Calculated properties

With PBE, we obtain for the V_N (q = 0) defect (next to 6 In) in In3 N4 Nb1 (Pm-3m, no. 221) (32-atom cell, from the pure elements) (remark: doubtful: it includes the strain energy of another functional's geometry) an E_form of -0.63 eV.